First-principles data

fluorinated α-Al2O3(0001), with 10.2 F per nm², reaction Al* + TMEDA(g) → Al(TMEDA)* (TMEDA = tetramethylethylenediamine) at a top Al atom (originally bonded to 3 F and 3 O), in a rebuilt form of the surface, 1.37 nm² cell
functional: rev-vdW-DF2//r2SCAN+rVV10
remark: not checked against measurements; the starting site has a lower form; the surface has many rebuilt forms, and lower ones may exist
reaction energy of the ligand's uptake: -2.16 eV